First-principles data

Within RPBE-D3//r2SCAN+rVV10, atomic F adsorbed on amorphous SiO2 with 4.1 Si-CH3 per nm² (surface coverage 0.69 /nm²) (remark: not checked against measurements; one small patch, and a learned potential made the glass; at best metastable, as a reacted form is lower in r2SCAN+rVV10) is found to have an adsorption energy, defined as E(adsorbate/surface) − E(surface) − E(free adsorbate) of -1.56 eV and a binding energy relative to ½ F2 (negative = more stable than ½ F2) of -0.58 eV.